Simulation summary

gas-phase ion-pair formation e⁻ + SiH3(iBu) → SiH2(iBu)⁺ + H⁻ + e⁻ by r2SCAN-D4//ωB97X-D3(BJ) (remark: not checked against measurements) => thermochemical threshold energy at 0 K 9.86 eV